With HSE06 on r2SCAN geometries, we obtain for an O atom (bonded to 1 In, 1 Ga and 1 Zn; 2.77 Å from the defect) at an O vacancy holding one H (charge -1; as H on metal; the missing O was bonded to 3 In and 1 Ga; nearest metals Zn at 1.4 Å, In at 1.8 Å, In at 2.3 Å, Ga at 3.0 Å and Ga at 3.5 Å) in low-density amorphous InGaZnO4 (5.53 g/cm³) (remark: such values missed their lab check; a learned potential made the glass; metals trap two of the electrons, and in HSE06 such forms are almost never as stable as charge +1; includes a lasting rearrangement of the glass; the sign means little, as η is near 1) a ¹⁷O C_Q of -5.34 MHz.